Ta5CrRu4 [P4/mmm, No. 123] / r²SCAN / real permittivity ε′ at 633 nm 10 / optical dielectric constant (imaginary part, 633 nm) 26
Au4Zn2In [Cmcm, No. 63] / r²SCAN / real permittivity ε′ at 633 nm -24 / optical dielectric constant (imaginary part, 633 nm) 20